Compound	Case	Method	Remark	Result
SiO2/Si0.75Ge0.25(110) stack with the Si0.75Ge0.25 coherently strained to silicon	Si atom (bonded to 3 O at 1.60 to 1.64 Å and 1 Si at 2.42 Å; 1.2 Å from the defect's centre; 1.8 Å into the amorphous SiO2 from the interface) at an O vacancy (charge 0; 0.6 Å into the amorphous SiO2 from the interface) in a stack	r²SCAN ΔSCF on HSE06 geometries	atoms' shifts narrowly missed their lab check; one small model of the interface; the frozen core made Si's shifts 12% too large in test molecules; includes this model's interface dipole	core-level Si 2p binding-energy shift (relative to the mean line inside the Si0.75Ge0.25 without the defect) 2.65 eV
SiO2 on the {0001} faces of 4H-SiC	Si atom (bonded to 3 O at 1.58 to 1.59 Å and 1 F at 1.69 Å; bonded to the added F; 2.6 Å into the amorphous SiO2 from the interface at the Si face (0001) of 4H-SiC) at an O vacancy with added F (charge +1; 0.9 Å into the amorphous SiO2 from the interface at the Si face (0001) of 4H-SiC) in a stack	r²SCAN ΔSCF on HSE06 geometries	atoms' shifts narrowly missed their lab check; one small model of the interface; the frozen core made Si's shifts 12% too large in test molecules; includes this model's interface dipole	core-level Si 2p binding-energy shift (relative to the mean line inside the 4H-SiC without the defect) 4.19 eV
(001)Si/Si4O5N2 structure	Si atom (bonded to 1 H at 1.58 Å, 1 O at 1.66 Å, 1 F at 1.70 Å and 2 Si at 2.34 to 2.39 Å; bonded to the added F; 0.9 Å into the Si from the interface) at a regular Si-Si bond with added F (charge -1; 1.0 Å into the Si from the interface) in a stack	r²SCAN ΔSCF on HSE06 geometries	atoms' shifts narrowly missed their lab check; one small model of the interface; atoms move off their sites; a bond of the stack has broken; the frozen core made Si's shifts 12% too large in test molecules	core-level Si 2p binding-energy shift (relative to the mean line inside the Si without the defect) 0.63 eV